DFT results

r2SCAN predicts that trigonal Dy2O3 in P3m1, trigonal has a bulk elastic modulus of 151 GPa. In experiments on Dy2O3 (Ia-3), the bulk modulus is 150 GPa (293 K).
r2SCAN gives monoclinic MgBe4Ga2Si2N8 in P2/c, monoclinic a bulk elastic modulus of 156 GPa.
r2SCAN predicts that trigonal KCdZn2(BO3)2F in P-31c, trigonal has a bulk elastic modulus of 90 GPa.
r2SCAN predicts that orthorhombic Hf2ON2 in Pnma, orthorhombic has a bulk elastic modulus of 249 GPa.
r²SCAN+rVV10 predicts that rhombohedral CsRbNi9In11 in R3m, rhombohedral has a bulk elastic modulus of 37 GPa.
r2SCAN gives cubic Fe8Co16Sn7B in Fm-3m, cubic a bulk elastic modulus of 188 GPa.
r2SCAN gives trigonal Fe7Ni2 in P-3m1, trigonal a bulk elastic modulus of 186 GPa.
r2SCAN gives hexagonal LuInZr2N2 in P63/mmc, hexagonal a bulk elastic modulus of 155 GPa.
r²SCAN+rVV10 predicts that triclinic InSe3 in P1, triclinic has a bulk elastic modulus of 20 GPa.
r²SCAN+rVV10 predicts that tetragonal Ba3Cr4P4 in I4/mmm, tetragonal has a bulk elastic modulus of 33 GPa.
r²SCAN+rVV10 predicts that orthorhombic Na3VSe4 in P212121, orthorhombic has a bulk elastic modulus of 22 GPa.
r2SCAN predicts that monoclinic Ca3MoRe4O20 in Cc, monoclinic has a bulk elastic modulus of 39 GPa.
r2SCAN gives rhombohedral Fe3NiSi4 in R3, rhombohedral a bulk elastic modulus of 226 GPa.
LDA predicts that tetragonal Li2Au3 in P4/m, tetragonal has a bulk elastic modulus of 107 GPa.
r²SCAN+U predicts that hexagonal CuBe4CoO6 in P63/mmc, hexagonal has a bulk elastic modulus of 216 GPa.
r²SCAN+rVV10 predicts that orthorhombic CsBa24O24 in Cmmm, orthorhombic has a bulk elastic modulus of 23 GPa.
r2SCAN gives monoclinic Sc4Zr2SiN8 in C2/m, monoclinic a bulk elastic modulus of 214 GPa.
r²SCAN+U gives orthorhombic HfV4O6 in Pnma, orthorhombic a bulk elastic modulus of 174 GPa.
r2SCAN gives trigonal Ta2Ru4SnGe in P-3m1, trigonal a bulk elastic modulus of 226 GPa.
r2SCAN predicts that hexagonal LiVMo2S6 in P63/mcm, hexagonal has a bulk elastic modulus of 54 GPa.
r2SCAN predicts that monoclinic CuBe2AlS4 in Pc, monoclinic has a bulk elastic modulus of 93 GPa.
r²SCAN+U gives orthorhombic Cu2Ni2Mo3O12 in Pnma, orthorhombic a bulk elastic modulus of 84 GPa.
r2SCAN predicts that trigonal Ac2MgSiN4 in P3121, trigonal has a bulk elastic modulus of 133 GPa.
r2SCAN gives rhombohedral MgZr3C2N2 in R-3m, rhombohedral a bulk elastic modulus of 205 GPa.
r2SCAN gives ThNi2Ir3 in P6/mmm a bulk elastic modulus of 240 GPa.
r2SCAN gives rhombohedral ScHf2TaC4 in R-3m, rhombohedral a bulk elastic modulus of 239 GPa.
r2SCAN gives rhombohedral TlAgF2 in R-3m, rhombohedral a bulk elastic modulus of 49 GPa.
r2SCAN gives orthorhombic Be4BPS4 in Pmn21, orthorhombic a bulk elastic modulus of 108 GPa.
r2SCAN predicts that monoclinic Cd2TeO5 in C2/c, monoclinic has a bulk elastic modulus of 126 GPa.
r2SCAN gives triclinic AlAsO4 in P-1, triclinic a bulk elastic modulus of 124 GPa. Experimentally, AlAsO4 (trigonal, P3121) has a bulk modulus of 36 GPa.
PBEsol gives orthorhombic PdPtTlIn in Cmcm, orthorhombic a bulk elastic modulus of 114 GPa.
r2SCAN predicts that LuF3 in Pnma has a bulk elastic modulus of 80 GPa.